{"compound": "Cu2BiInSe4", "space_group": "I-42m", "system": "neutral Se vacancy, 32-atom cell", "method": "r²SCAN", "average nearest-neighbor outward relaxation at the defect site [angstrom]": 0.053, "maximum atomic displacement in the host lattice [angstrom]": 0.724}
{"compound": "CsRhSe₂(112̄0)", "space_group": "P3̄m1", "system": "7.7 Å slab", "method": "r²SCAN", "EA [eV]": 2.54}